1. Si–O bond cleavage in SiH₃–OSiH₃ (HSQ cluster model) by H2O in aqueous solution, extra explicit H2O: 3, medium: pure water, mechanism: associative: r²SCAN-D4/SMD//B3LYP-D4 (remark: this method missed its lab check; the change with temperature is unreliable) per-bond log10 TST rate (rate in s⁻¹) in water alone at T = 80 °C 0.7, per-bond log10 TST rate (rate in s⁻¹) in water alone at T = 160 °C 1.5
2. gas-phase reaction FeCpMe(CO)2 → FeCp(CO)2 + Me: ωB97M(2)//PBE0-D3(BJ) (remark: far from the other functionals) enthalpy of bond dissociation at 298 K 244.8 kJ mol⁻¹
3. low-k organosilicate glass (SiCOH) with a 1:3 CH3:Si ratio (Si₃₀C₁₀O₅₅H₃₀ supercell), one NO molecule: r²SCAN+rVV10 (remark: not checked against measurements; the glass is a bond-switching model; the search can miss sites where the gas takes an electron or reacts; in some cells the gas only turns or shifts at the saddle, or the top is approximate, as no saddle converged, or the barrier is only a lower bound for its path, or a lower site may be missing) migration barrier from the lowest-energy site to the highest saddle point on the most favorable path through the glass, median across 5 simulation cells 0.56 eV, migration energy Em including zero-point energy (highest point of the easiest path across the glass, relative to the most stable site, 5-cell median) 0.57 eV
4. O vacancy near the amorphous HfO₂/amorphous InGaZn₄O₇ interface, 1.8 Å into the amorphous HfO2 from interface 1, total charge 0, reaction: the O vacancy + H2 → 2 H on its cations: r²SCAN + harmonic transition-state theory (remark: one path at one site in one model; may include a change elsewhere in the stack; only H's modes are counted, with one too many at the saddle; no tunnelling; not checked against measurements) H/D KIE for the reverse step at 125 °C 2.0, H/D KIE for the reverse step at 400 °C 1.4
5. amorphous Ta₂O₅ with 4.7×10¹⁴ OH/cm², reaction O-H* + HfCl4 → O-HfCl3* + HCl at a full inhibitor layer of butylphosphonic acid (bound by BuPO3H2 + OH* → PC4H10O3* + H2O; 4.7 per nm²), less one molecule per cell,, 1.27 nm² surface unit cell: optB88-vdW//r²SCAN+rVV10 (remark: not checked against measurements; an unconfirmed saddle; one patch of a glass that a learned potential made; the reference layer relaxed to a lower form; the slab has a lower form) apparent activation energy relative to the separated reactants 0.54 eV, Ea from the adsorbed state 2.19 eV, shift of the transition-state energy by the inhibitor, inhibited less uninhibited surface, each at its best site 1.87 eV
6. amorphous InGaZnO4 (cooled at 270 K/ps), O atom (bonded to 1 In, 2 Ga and 1 Zn; 3.69 Å from the defect) at interstitial H (charge -1; as H on metal; nearest metals Ga at 1.6 Å, Ga at 2.0 Å, In at 2.6 Å, Zn at 3.5 Å and Zn at 3.5 Å): HSE06 on r²SCAN geometries (remark: such values missed their lab check; a learned potential made the glass; usually not the lowest form at this charge) nuclear quadrupole coupling constant C_Q of ¹⁷O -3.18 MHz
7. β-Si₃N₄(0001) surface with 6.0 NH₂/nm² and 6.0 NH/nm², reaction N-MoCl4* + N2H4 → N-MoCl3(NHNH2)* + HCl (co-reactant's ligand exchange; following N-H* + MoCl5 → N-MoCl4* + HCl; the grafted Mo is bonded to one N of the surface; one surface proton has also moved), surface cell area 1.50 nm²: transition-state theory on HSE06-D3(BJ)//r²SCAN+rVV10 (remark: r2SCAN+rVV10 missed its lab check on barriers; a lower path may exist; the products lie above the transition state; the saddle may be that of another motion) lg(k/s⁻¹), adsorbed state → TS, at 300 °C 4.0, lg(k/s⁻¹), adsorbed state → TS, at 400 °C 5.4
8. a 4-layer stack of MoSe2 in AbA CaC AbA BaB stacking, sites lettered from the bottom, anions in capitals: LDA (remark: not checked against measurements) interlayer distance between the facing atomic planes of layers 1 and 2 from the bottom 3.044 Å, interlayer distance between the facing atomic planes of layers 2 and 3 from the bottom 3.048 Å, interlayer distance between the facing atomic planes of layers 3 and 4 from the bottom 3.046 Å
9. the reaction Ir(EtCp)* + O* → Ir* + cyclo[C(CH2CH3)(O)CHCHCHCH]* on Ir(111): rev-vdW-DF2 (remark: this method puts whole depositions too far uphill) energy change of the surface reaction, each species adsorbed on its own 1.10 eV
10. WC (space group P-6m2), neutral W vacancy: r²SCAN (remark: not checked against measurements) E_form vs. elemental bulk W 6.50 eV
11. amorphous WO3 with 4.1 OH per nm² (a model of tungsten's native oxide), reaction Ru(PhEt)(Et-chd) → C16H21Ru* + H* (by C-H scission; Ru(PhEt)(Et-chd) = (1-ethyl-1,4-cyclohexadiene)(ethylbenzene)ruthenium), 1.46 nm² cell: optB88-vdW//r²SCAN+rVV10 (remark: r2SCAN+rVV10 missed its lab check on barriers; a lower path may exist; an electron probably moves on adsorption; crowded by its periodic images; may be too low, as electrons probably enter the slab's coarsely sampled conduction band; one patch of a glass that a learned potential made; the adsorbed molecule is an ion; the path was followed in a higher electronic state) Ea from the adsorbed state 1.48 eV
12. the reaction CH2NH* → CH2* + NH* on N-terminated ε-TaN(10-11): rev-vdW-DF2 (remark: not checked against measurements) energy change of the surface reaction, each species adsorbed on its own -0.68 eV
13. bare amorphous HfO2, reaction [C4H9S]* + MoO2Cl2 → Cl* + [C4H9S]MoO2Cl at a full inhibitor layer of butanethiol (bound by BuSH → C4H9S* + H*; 0.8 per nm²), 1.19 nm² cell: HSE06-D3(BJ)//r²SCAN+rVV10 (remark: not checked against measurements; in the adsorbed product the ligand only bridges to the surface; one patch of a glass that a learned potential made) E(adsorbed products) − E(separated reactants) -1.88 eV
14. amorphous multicomponent oxide with In, Ga and Zn cations in a mole ratio of 1:4:1, O atom (bonded to 2 In and 1 Ga; 2.65 Å from the defect) at an O vacancy (charge +2; the missing O was bonded to 1 In and 2 Ga; nearest metals In at 2.2 Å, Ga at 2.7 Å, Ga at 2.8 Å, In at 3.3 Å and Ga at 3.5 Å): HSE06 on r²SCAN geometries (remark: such values missed their lab check; a learned potential made the glass) nuclear quadrupole coupling constant C_Q of ¹⁷O 5.79 MHz
15. CH3Cl adsorbed on Ru(0001): r²SCAN+rVV10//rev-vdW-DF2 (remark: the same calculation in rev-vdW-DF2 missed its lab check) adsorption energy, with more negative values meaning stronger binding -0.80 eV, formation energy relative to CH₄(g), HCl(g) and H₂(g) 0.14 eV
16. gaseous CuF2, name: copper difluoride: ωB97M-V without VV10//ωB97X-D3(BJ) μ 0.00 D